Calculated properties

Compound, Symmetry, System, Theory, Remark, Result, measured
FeGa2Te4, P-42m, -, PBEsol+SOC, not the ground state, electronic DOS in a window of about ±0.2 eV centered on the Fermi energy 0.445 states/eV per atom; max. atomic spin moment m_s 3.123 Bohr magnetons; largest absolute orbital contribution to an atom's magnetic moment 0.144 Bohr magnetons, -
Pt5SiAs, P4/mmm, on the lattice of Ni5SiAs, DFT (PBEsol), -, electronic DOS in a window of about ±0.2 eV centered on the Fermi energy 0.348 states/eV per atom, -
Ir6Al2B, Fm-3m, -, DFT (PBEsol), -, electronic DOS in a window of about ±0.2 eV centered on the Fermi energy 0.566 states/eV per atom; G_VRH 134.9 GPa; Hill Young's modulus E_H 351.0 GPa; single-crystal elastic constant C11 456.9 GPa; single-crystal elastic constant C12 211.8 GPa; single-crystal elastic constant C44 143.9 GPa, -
Ba2LaS3, P-3m1, on the lattice of Ca2LaS3, DFT (PBEsol), -, electronic DOS in a window of about ±0.2 eV centered on the Fermi energy 0.252 states/eV per atom, -
fluorite-type cobalt disilicide, -, "+3% biaxial strain in the (110) plane, other dimensions held", DFT (PBEsol), -, electronic DOS in a window of about ±0.2 eV centered on the Fermi energy 0.375 states/eV per atom; average electron speed at the Fermi level 6.961 10⁵ m/s; intraband plasma frequency ω_p (isotropic average) 6.181 eV; direction-averaged ρλ 9.542 10⁻¹⁶ Ω m²; total energy per atom referenced to zero strain 28.87 meV/atom; average in-plane stress (tensile positive) 11.38 GPa, unstrained CoSi2 (Fm-3m): plasma energy 5.8 eV (optical)
TiRhAl5, P4/mmm, -, HISS, "doubtful: the k-mesh, or the interpolation on it, may be too coarse", electronic DOS in a window of about ±0.2 eV centered on the Fermi energy 0.259 states/eV per atom, -
Yb2ScInO, P4/mmm, -, hybrid DFT (HSE06), -, electronic DOS in a window of about ±0.2 eV centered on the Fermi energy 0.205 states/eV per atom, -
NbPt2Se3Te3, P3m1, -, rev-vdW-DF2, -, electronic DOS in a window of about ±0.2 eV centered on the Fermi energy 0.420 states/eV per atom, -
BaCuGe, P-6m2, -, DFT (r2SCAN), -, electronic DOS in a window of about ±0.2 eV centered on the Fermi energy 0.778 states/eV per atom; average electron speed at the Fermi level 3.687 10⁵ m/s; intraband plasma frequency ω_p (isotropic average) 4.229 eV; ab-plane unscreened plasma frequency 5.087 eV; c-axis Drude plasma frequency 1.375 eV; direction-averaged ρλ 17.48 10⁻¹⁶ Ω m², -
AgZn2Ga, R3m, -, DFT (r2SCAN), -, electronic DOS in a window of about ±0.2 eV centered on the Fermi energy 0.264 states/eV per atom; average electron speed at the Fermi level 10.43 10⁵ m/s, -
TiNb4, R-3m, -, r²SCAN+SOC, -, electronic DOS in a window of about ±0.2 eV centered on the Fermi energy 1.406 states/eV per atom, -
CaCoPtO6, P312, -, hybrid DFT (HSE06), "doubtful: the run may have ended in a false, metastable or unconverged electronic or spin state", electronic DOS in a window of about ±0.2 eV centered on the Fermi energy 0.109 states/eV per atom; near-E_F spin polarization -100 %; max. atomic spin moment m_s 0.698 Bohr magnetons, -
Ba3Al2Zn, P4/mmm, -, optB86b-vdW, -, electronic DOS in a window of about ±0.2 eV centered on the Fermi energy 0.846 states/eV per atom, -
NiCoO2, R-3m, -, hybrid DFT (HSE06), "doubtful: a missing or small moment may come from starting with too little spin, or none", electronic DOS in a window of about ±0.2 eV centered on the Fermi energy 0.084 states/eV per atom, -
Ba3LaO4, C2/m, "-4.5% biaxial strain in the (001) plane, other dimensions held", DFT (PBEsol), -, electronic DOS in a window of about ±0.2 eV centered on the Fermi energy 0.204 states/eV per atom; total energy per atom referenced to zero strain 57.57 meV/atom; average in-plane stress (tensile positive) -11.94 GPa, -
SnTe3, P4/mmm, -, DFT (r2SCAN), doubtful, electronic DOS in a window of about ±0.2 eV centered on the Fermi energy 0.488 states/eV per atom; average electron speed at the Fermi level 9.735 10⁵ m/s, -